At the DFT (PBE) level, Si5GeN8 [Pm] shows a volume of 11.0 Å³/atom. According to revPBE, intermetallic CaCu2Pt3 [Cmmm] has a formation energy of -0.46 eV/atom. At the PBE+D3(BJ) level, a sheet of BiSbSTe2 [R3m] (1 layer) shows a formation energy of -0.13 eV/atom. At the DFT (PBE) level, a neutral vacancy on the Si sublattice (VSi) (next to 4 Ge) in Si2CGe [P3m1] (32-atom supercell) (remark: doubtful) shows a density of states within about 0.4 eV of the Fermi level of 0.160 states/eV per atom. According to DFT-LDA, the (100) surface of ε-AuSn2 (3.5-Å-thick slab) has a density of states within about 0.2 eV of the Fermi level of 0.470 states/eV per atom. At the HSE06@PBE level, the (11-20) surface of magnesium cadmium zinc telluride (MgCdZnTe3) [P3m1] (6.8-Å-thick slab) shows an ionization energy of 5.87 eV. According to DFT (PBE), Ga2Al2SiO8 [Cm] has a mean electron effective mass of 0.35 m_e. At the PET-OMAD-S (machine-learned potential) level, RbBa2PCl2 [P-6m2] shows an elastic constant C44 of 12.72 GPa. According to HSE06@PBE, In substituting for Al (site 1 of 3) in GaAlN2 [Cm] (1 in 9) has a calculated widest gap near the Fermi level of 3.869 eV and a calculated gap between filled and empty levels of 3.869 eV. According to DFT (PBEsol), a neutral vacancy on the Si sublattice (VSi) (next to 3 C) in carborundum (SiC) [Amm2] (biaxial ε∥ = +3%, (001) plane in the ordered lattice's basis, cell size 32 atoms) has a mean outward shift of the defect site's first shell of neighbours of 0.255 Å and a largest shift of a host atom of 0.391 Å. According to DFT-LDA, the (11-20) surface of zinc silicon nitride (ZnSiN2) [P3m1] (9.1-Å-thick slab) has a surface energy of 1.57 J/m2. At the PBE+D3(BJ) level, the (010) surface of intermetallic AgAu2 [Immm] (10.2-Å-thick slab) shows a work function of 4.71 eV.